With PBEsol on rescaled r²SCAN geometries, we obtain for the bound O–vacancy pair, with the vacancy on the C site, in Ta2C (tantalum carbide) (P-3m1) (relative to the defect-free crystal, O adjacent to 6 Ta, H2O as O source and H2 as by-product, pure C as reservoir for the removed C) (remark: not checked against measurements) a solution energy without ZPE correction of 1.16 eV and a ΔE_sol (with r2SCAN ZPE correction) of 0.93 eV.
Calculations on interstitial O in amorphous In-Ga-Zn oxide (In:Ga:Zn = 3:1:2) (mean over sites, Fermi level at the conduction band minimum, against ½O2) with hybrid DFT (HSE06) (remark: a learned potential made the glass; not checked against measurements, and a related check on crystals missed) yield an E_form, charge state -2 of -0.56 eV.
With HISS, we obtain for P on Si's site with added H near the interface of Si4O5N2 on Si(001) (1.0 Å into the Si from interface 1) (remark: one site in one model; a metastable level in HSE06; the same calculation in HSE06 missed its lab check) a thermodynamic charge-state transition energy (+2/+1) from the top of the silicon valence band of 0.52 eV and a thermodynamic charge-state transition energy (+1/0) from the top of the silicon valence band of 0.02 eV.
With HSE06 on r²SCAN geometries, we obtain for MgZnO2 in space group Pmc2₁ doped to 2.6×10²¹ cm⁻³ with Cl on the O sublattice (6.25% of sites) (ordered alloy, periodic array of neutral dopants, site beside 2 Mg and 2 Zn, at the undoped r2SCAN lattice, site symmetry m, no spin-orbit coupling) (remark: this method missed its lab check; another form is close in energy, and other methods may prefer it) a m_opt,a of the pristine host under rigid-band electron doping to the same carrier concentration of 0.567 m_e, a b-axis optical mass m*_opt (undoped host, rigid bands, same electron concentration) of 0.584 m_e and a m_opt,∥c (undoped host, RBA, matched electron concentration) of 0.574 m_e.
Calculations on an O atom (bonded to 2 In and 2 Zn at 1.93 to 2.27 Å) in amorphous oxide of In and Zn in the atomic ratio 1:1 (no defects, quench #7) with DFT (r2SCAN) (remark: such values missed their lab check; a learned potential made the glass) yield a ¹⁷O C_Q of 2.60 MHz and an asymmetry ηQ of the quadrupole coupling tensor of 0.76.
Calculations on the Sn-La pair (Sn_Hf–La_Hf) in monoclinic HfO2 (P21/c) (charge 0, spin 1/2, about C1 symmetry, nucleus: O with 1 Sn at 2.00 Å, 1 Hf at 2.09 Å, 1 O at 2.14 Å and 1 La at 2.41 Å, 2.14 Å from the atom with the most spin) with r²SCAN on HSE06 geometries (remark: in a test radical the isotropic part was over 25% off the all-electron value) yield an isotropic ¹⁷O hyperfine constant A_iso of -68.5 MHz and an anisotropic part b of the ¹⁷O hyperfine interaction (A∥ = a_iso + 2b) of -60.8 MHz.
With r²SCAN+rVV10, we obtain for the band of the Ga-O stretch of OH bonded to Ga (the lower in wavenumber of 2 such; one mode per cell) at the reacting site before the step O-H* + O-AlMe2* → (O)2AlMe* + CH4 (earlier: AlMe3 monomer binds at O-H and loses Me as CH4) on amorphous InGaZnO4 with 6.9 OH per nm² (1.2 nm² cell) (remark: such values missed their lab check in r2SCAN+rVV10; one small patch, and a learned potential made the glass; noisy force constants) a harmonic vibrational frequency of 620 1/cm.
With rev-vdW-DF2, we obtain for the dissociation of adsorbed CO into C and O adatoms on Mo(110) with 10.7 preadsorbed F atoms per nm² (in-plane cell area 1.12 nm²) (remark: the layer has a lower arrangement that the search missed) a C-O bond length in the transition state (breaking bond) of 1.79 Å, an abs(ν_imag) at the TS, rigid slab of 485 1/cm, a transition-state net Bader charge of the adsorbate of -1.76 e and a ΔZPE‡ (forward) of -0.05 eV.